Simulation summary

trigonal CaMoAsO6 in P312
functional: HSE06
calculated band-gap energy: 1.61 eV

tetragonal Sc3Ru2Cd in P4/mmm
functional: HSE06
calculated band-gap energy: 0.00 eV

rhombohedral Rb2AuF in R-3m
functional: r²SCAN
calculated band-gap energy: 2.20 eV

Y2PdAg in P4/mmm, +2% biaxial strain in the (110) plane, other dimensions held
functional: r2SCAN+SOC
calculated band-gap energy: 0.00 eV

CsNaIn2O2 in Cm
functional: HSE06
calculated band-gap energy: 1.20 eV

tetragonal K5AgO2Te in P4/mmm
functional: HSE06
calculated band-gap energy: 2.68 eV

tetragonal AuAlI4 in I-4
functional: LDA+U
calculated band-gap energy: 2.16 eV

SrSnS3 in R-3c, on the lattice of BaSnS3
functional: r²SCAN
calculated band-gap energy: 0.54 eV